First-principles data

We ran ωB97M-V/SMD//B3LYP-D4 on the aqueous cleavage of the Si-O bond of Si(OH)3-OH by acetic acid (3 extra explicit H2O, [etchant] = 1 M, associative alternative to the lowest pathway found) (remark: this method missed its lab check) and found that its maximum Gibbs energy rise from the reactants or any minimum to a later transition state at 25 °C is 72.0 kJ/mol. When the etch step (*F)3(*O)2(*OH)HfF → the surface without it + HfF4(g) (HfF4 leaving; once the site has reacted with 4 HF) on bare amorphous HfO2 (1.19 nm² cell) is calculated with r²SCAN+rVV10 (remark: one patch of a glass that a learned potential made), the zero-point correction to the reaction energy to the separated products is -0.06 eV. When a surface Ru atom (bonded to 6 Al and 4 Ru, and to C of the adsorbate; 0.1 Å above the adsorbate-free surface's top heavy atom; one of 2 alike) beside intact adsorbed CoCp(CO)2 on bare RuAl(110) (coverage 1.00 per nm²) is calculated with PBEsol ΔSCF on r²SCAN+rVV10 geometries (remark: its lab check passed, but had no case like this; its calibration, in a metal, may not carry over), the Ru 3d5/2 binding energy (referenced to the Fermi level, calibrated to one measured line) is 279.10 eV. When the Al self-interstitial (Al_i) in Al3Hf (I4/mmm, No. 139) (D0_22 structure) is calculated with RPBE + transition-state theory with r²SCAN vibrations (remark: the same calculation in r2SCAN missed its lab check on diffusion in compounds), the log10 D_d ∥ c (defect diffusivity in cm²/s, T = 300 °C) is -12.3. We ran transition-state theory on r²SCAN+rVV10 on the reaction [C4H11O3P]* + Ru(tmm)(CO)3 → [C4H11O3P]Ru(tmm)(CO)2* + CO (Ru(tmm)(CO)3 = tricarbonyl(trimethylenemethane)ruthenium) at a full inhibitor layer of butylphosphonic acid (bound by BuPO3H2 → PC4H10O3* + ½ H2; 5.7 per nm²) on bare Ru(0001) (1.57 nm² cell, gas at 10 Pa) (remark: not checked against measurements; from a constrained structure, not a true saddle; the final products' energy is unknown; the reference layer relaxed to a lower form; with estimated vibrations) and found that its log10 of the net rate per site in s⁻¹ at 150 °C, ignoring competing reactions is -74.4, its log10 of the net rate per site in s⁻¹ at 250 °C, ignoring competing reactions is -60.4 and its log10 of the net rate per site in s⁻¹ at 350 °C, ignoring competing reactions is -50.9. When a C–F defect pair (C_Si–F_i) in diamond cubic Si (charge 0, spin 1/2, about Cs symmetry, nucleus: Si with 4 Si at 2.33 to 2.36 Å, 3.47 Å from the atom with the most spin, mean of 2 alike) is calculated with HSE06 (remark: this charge is never the stable one; probably depends on the cell's size; the isotropic part lacks core polarization), the ²⁹Si principal hyperfine coupling constant (smallest in magnitude) is -19.5 MHz, the middle principal silicon-29 HFC value by magnitude is -20.1 MHz and the silicon-29 hyperfine interaction along the principal axis of strongest coupling is -20.8 MHz. We ran PBE0-D3(BJ)//ωB97X-D3(BJ) on gaseous MoH2F2 (name: difluorodihydridomolybdenum) (remark: not checked against measurements; a ground state's spin is unsure) and found that its VIE is 9.53 eV, its IE_ad (rearranged cation structure) is 9.01 eV, its vertical electron affinity (VEA) is 0.93 eV, its adiabatic electron affinity is 1.35 eV and its vertical detachment energy (VDE) of the anion is 2.19 eV. When a Ga atom (neighbours O at 1.82, 1.86, 1.94 and 2.20 Å; nearest metal Zn at 2.92 Å; 1.7 Å from the defect) at an O vacancy (charge +1; the missing O was bonded to 1 In and 2 Ga; nearest metals Ga at 1.7 Å, Ga at 1.9 Å, In at 2.6 Å, Ga at 3.1 Å and Zn at 3.4 Å) in amorphous In-Ga-Zn oxide (In:Ga:Zn = 2:1:2) is calculated with r²SCAN (remark: not checked against measurements; a learned potential made the glass; this method's Ga and In couplings were 30 to 70% too small in two measured radicals; the isotropic part lacks core polarization; this form is never the stable one in HSE06), the ⁶⁹Ga isotropic HFC constant is 821 MHz, the ⁶⁹Ga hyperfine tensor principal component with the smallest absolute value is 779 MHz, the intermediate-magnitude principal component of the gallium-69 hyperfine interaction is 779 MHz and the principal ⁶⁹Ga hyperfine coupling constant of largest magnitude is 906 MHz. We ran HSE06 on r²SCAN geometries on an O atom (bonded to 2 In and 1 Ga at 1.82 to 2.27 Å) in amorphous InGaO_x (In/Ga = 1/1) (melt-quench model no. 3, without defects) (remark: such values missed their lab check; a learned potential made the glass) and found that its C_Q(¹⁷O) is 6.18 MHz. When a free pair of neutral strontium and palladium atoms (pair energy minus the sum of the isolated-atom energies, lowest state found) is calculated with scalar-relativistic MP2 (remark: not checked against measurements), the pair potential V(r) at r = 0.45 Å is 3543.9 eV, the pair potential V(r) at r = 0.5 Å is 2553.0 eV, the pair potential V(r) at r = 0.6 Å is 1441.3 eV, the pair potential V(r) at r = 0.8 Å is 526.5 eV, the pair potential V(r) at r = 0.9 Å is 316.2 eV and the pair potential V(r) at r = 1 Å is 191.6 eV. When AlLa3 (Pm-3m, No. 221) (structure optimized with r2SCAN) is calculated with LAK + Boltzmann transport with a constant mean free path (remark: not checked against measurements; the lattice has imaginary phonons at 295 K in one or more functionals), the transverse Lorentz-force magnetoresistance Δρ/ρ (mean over three axes, B × MFP = 100 T nm) is 1.6 %, the transverse Lorentz-force magnetoresistance Δρ/ρ (mean over three axes, B × MFP = 1000 T nm) is 33 %, the longitudinal orbital MR ratio [ρ(B) − ρ(0)]/ρ(0) at Bℓ = 100 T nm, three-axis mean is 1.0 % and the longitudinal orbital MR ratio [ρ(B) − ρ(0)]/ρ(0) at Bℓ = 1000 T nm, three-axis mean is 18 %. We ran ωB97M-V/C-PCM//B3LYP-D4 on the cleavage of the Si–O bond by H2O2 (O–O bond retained) in water for the Si(OH)3-OSiH3 cluster model of SiO2 (3 extra explicit H2O, [etchant] = 1 M, associative alternative to the lowest pathway found) (remark: this method missed its lab check) and found that its maximum Gibbs energy rise from the reactants or any minimum to a later transition state at 25 °C is 99.0 kJ/mol. When the etch step COF2(g) → COF (on 1 N and 1 Si) + F (on 1 Si) (COF2 breaking its C-F bond) on bare β-Si3N4(0001) (1.50 nm² cell) is calculated with r²SCAN+rVV10 (remark: not checked against measurements; the path starts from an adduct; the surface is metastable, as it has a lower form), the reactant adsorption energy (negative if bound) is -3.18 eV. We ran rev-vdW-DF2 on the solid phase of W2(O2CCF3)4 (molecules joined by long bonds, space group P-1, 1 formula unit per primitive cell, hypothetical packing copied from the Mo analogue) (remark: this method missed its lab check on differences between like compounds; melting and decomposition are ignored; this method overstates metal-organics' vapor pressures, on average over tenfold; a very soft mode may overstate the entropy and pressure; this functional's sublimation energies depend on the pseudopotentials) and found that its log10 of the vapor pressure in Pa at 25 °C is -2.0, its log10 of the vapor pressure in Pa at 50 °C is -0.4, its log10 of the vapor pressure in Pa at 100 °C is 2.2, its log10 of the vapor pressure in Pa at 150 °C is 4.2 and its equilibrium sublimation temperature at p = 1 Torr is 371 K. We ran ωB97X-D3(BJ) on gaseous CdCl2 (name: cadmium dichloride) and found that its zero-point energy E_ZP is 0.059 eV. We ran r²SCAN+rVV10 on the etch step (*O)Si(OH)3 + HF(g) → *OH + SiF(OH)3(g) (HF breaking the last Si-O back bond; once the site has reacted with 2 H2O) on (101) surface of α-cristobalite SiO2 with a single-silanol density of 4.9 nm⁻² (simulation cell of 1.63 nm²) and found that its E_HOMO − E_vac of the slab (after the step, any gaseous product desorbed) is -7.86 eV, its lowest unoccupied energy level of the slab relative to vacuum after the reaction step and removal of any gaseous product is -1.39 eV and its outward dipole difference per cell, μ_final − μ_initial, between the surfaces after and before the step, with any gaseous product desorbed is 0.27 e Å.